DFT results

| Formula | Space group | System | Functional | Remark | Result |
|---|---|---|---|---|---|
| monoclinic ZrO2 | P2_1/c | calcium-fluorine pair (Ca_Zr–F_O), in its lowest form at each charge | DD-r2SCAN | not checked against measurements | Ω_rel for q = -1 with EF at the valence-band maximum 8.2 Å3; relaxation volume for q = -1, EF at the CBM 7.9 Å3; change in formation energy per unit tensile biaxial strain in the (001) plane for charge state -1 with the Fermi level at the valence band maximum -134 meV/%; strain sensitivity of the charged-state formation energy at the VBM, q = -1, uniaxial tensile stress along [100], signed per unit tensile strain -91 meV/% |
| beta-Ga2O3 | C2/m | beryllium-magnesium pair (Be_Ga–Mg_Ga), in its lowest form at each charge | r²SCAN | not checked against measurements | V_rel (q = 0) 0.0 Å3; slope of the defect formation energy versus biaxial strain in the (001) plane (tensile positive) for charge state 0 -11 meV/%; formation energy change per unit tensile strain under [100] uniaxial stress, defect charge 0 17 meV/% |
| Ni2Al3 | P-3m1 | F at a vacancy of Ni near Ni on Al's site, replacing one 1a Al atom | r²SCAN | - | ΔV_rel, 180-site supercell 1.4 Å3; distance from the point-defect atom to the closest aluminum atom 1.77 Å; Bader charge of the F defect atom -1.04 e |
| Si2N2O | Cmc21 | P on Si's site next to P on Si's site, in its lowest form at each charge | r²SCAN | not checked against measurements | Ω_rel for q = -2 with EF at the valence-band maximum 13.4 Å3; relaxation volume for q = -2, EF at the CBM -7.9 Å3; change in formation energy per unit tensile biaxial strain in the (001) plane for charge state -2 with the Fermi level at the valence band maximum -208 meV/%; strain sensitivity of the charged-state formation energy at the VBM, q = -2, uniaxial tensile stress along [100], signed per unit tensile strain -38 meV/% |
| Al3Sc | Pm-3m | nitrogen-vacancy pair (N_i–v_Al) | r²SCAN | - | ΔV_rel, 216-site supercell 3.8 Å3; distance from the point-defect atom to the closest aluminum atom 1.92 Å; distance from the N defect atom to the center of the vacant site 2.21 Å; Bader charge of the N defect atom -2.47 e |
| α-Ge | - | substitutional molybdenum, in its lowest form at each charge | r²SCAN | - | V_rel (q = 0) 5.0 Å3; slope of the defect formation energy versus biaxial strain in the (001) plane (tensile positive) for charge state 0 -29 meV/%; formation energy change per unit tensile strain under [110] uniaxial stress, defect charge 0 -14 meV/% |
| Al6Re | Cmcm | nitrogen-vacancy pair (N_i–v_Al), vacancy on the 8f Al site, in a hole beside the vacant site | r²SCAN | only metastable, as the same atoms are lower as a pair | ΔV_rel, 224-site supercell 5.6 Å3; distance from the point-defect atom to the closest aluminum atom 1.81 Å; distance from the N defect atom to the center of the vacant site 2.29 Å |
| theta-Al2O3 | C2/m | gallium-silicon pair (Ga_Al–Si_Al), in its lowest form at each charge | DD-r2SCAN | not checked against measurements | Ω_rel for q = -1 with EF at the valence-band maximum 6.1 Å3; relaxation volume for q = -1, EF at the CBM -1.2 Å3; change in formation energy per unit tensile biaxial strain in the (001) plane for charge state -1 with the Fermi level at the valence band maximum -63 meV/%; strain sensitivity of the charged-state formation energy at the VBM, q = -1, uniaxial tensile stress along [100], signed per unit tensile strain -92 meV/% |